First-principles data

Compound & Case & Method & Remark & Log10 of the uptake rate on Ru(0001) over that on SiOCH (150 °C) & Log10 of the uptake rate on Ru(0001) over that on SiOCH (250 °C) \\
\hline
uncovered Ru(0001) compared with a SiOCH surrogate, methylated amorphous SiO2 carrying 2.8 Si-bound CH3 and 1.4 OH per nm² & initial uptake of bis(ethylcyclopentadienyl)ruthenium after the inhibitor butanoic acid (100 Pa; a full layer wherever it stays), precursor partial pressure 10 Pa & transition-state theory on r²SCAN+rVV10 (no better than guessing on published processes) & this method missed its lab check on sticking probabilities; first steps on ideal surfaces, not a film's selectivity; one patch of a glass that a learned potential made; the slab may have a lower form; this approach missed its lab check on selectivity; uptake on Ru(0001) is rough & -17.9 & -15.6 \\